compound	case	theory	remark	result
glassy Sc₂O₃	one Ne atom, at rest in the deepest energy well of a single cell, centered 2.08 Å from the closest atom of the undisturbed matrix, with a closest contact of 2.56 Å between Ne and O	r2SCAN+rVV10	a learned potential made the glass; bonds of the glass change	highest harmonic normal-mode frequency of the gas species with the glass network fixed 210 1/cm; 2nd highest harmonic frequency from the guest-only partial Hessian 140 1/cm; 3rd highest harmonic frequency of the guest (host atoms fixed) 120 1/cm
glassy ZrSiO₄	one N2 molecule, at rest in the deepest energy well of a single cell, centered 2.61 Å from the closest atom of the undisturbed matrix, with a closest contact of 2.65 Å between N and O	r2SCAN+rVV10	a learned potential made the glass	highest harmonic normal-mode frequency of the gas species with the glass network fixed 2490 1/cm; 2nd highest harmonic frequency from the guest-only partial Hessian 190 1/cm; 3rd highest harmonic frequency of the guest (host atoms fixed) 180 1/cm; harmonic vibrational frequency of the guest's 4th highest mode with the glass atoms frozen 110 1/cm; harmonic vibrational frequency of the guest's 5th highest mode with the glass atoms frozen 70 1/cm